First-principles data

BSE on r²SCAN run on Ag₂CO₃ (P2₁/m) finished: C K-edge linear dichroism = 24.70 Mb, BSE core-exciton binding energy of the first C K-edge peak = 1.2 eV
BSE on r²SCAN run on Sr₂O(CN₂) (Ibam) finished: C K-edge linear dichroism = 19.00 Mb, BSE core-exciton binding energy of the first C K-edge peak = 3.2 eV
BSE on r²SCAN run on Cs₂Sr(CO₃)₂ (R3̄m) finished: C K-edge linear dichroism = 26.00 Mb, BSE core-exciton binding energy of the first C K-edge peak = 5.6 eV
BSE on r²SCAN run on cadmium dolomite (MgCd(CO₃)₂) finished: C K-edge linear dichroism = 26.50 Mb, BSE core-exciton binding energy of the first C K-edge peak = 4.7 eV
BSE on r²SCAN run on AgCNO (Cmcm) finished: C K-edge linear dichroism = 13.90 Mb, BSE core-exciton binding energy of the first C K-edge peak = 2.2 eV
BSE on r²SCAN run on otavite (CdCO₃) (R3̄c) finished: C K-edge linear dichroism = 26.10 Mb, BSE core-exciton binding energy of the first C K-edge peak = 3.6 eV